Simulation summary

Within rev-vdW-DF2, a neutral Cu vacancy in CaCuBN (P4/nmm) (32-atom cell, from the pure elements) (remark: doubtful: it includes the strain energy of another functional's geometry) is found to have a ΔE<sub>f</sub> of 0.9 eV.
Within PBEsol, P<sub>i</sub><sup>0</sup> in GaIn<sub>7</sub>P<sub>4</sub>As<sub>4</sub> (R3m, rhombohedral) (relative to the pure elements, supercell of 48 atoms) is found to have a ΔE<sub>f</sub> of 2.3 eV.
Te<sub>Zr</sub><sup>0</sup> in PdZrTe<sub>4</sub> (P-3m1, trigonal) (relative to the pure elements, supercell of 24 atoms) was studied in PET-OMat-S (machine-learned potential) (remark: doubtful: it includes the strain energy of another functional's geometry), where its ΔE<sub>f</sub> equals 3.5 eV.
V<sub>Al</sub><sup>0</sup> (site 5 of 5) in Al<sub>5</sub>Ag<sub>3</sub> (P1, triclinic) (supercell size: 32 atoms, chemical potential limit: Ag-rich) was studied in PET-OMat-S (machine-learned potential), where its ΔE<sub>f</sub> equals 0.6 eV.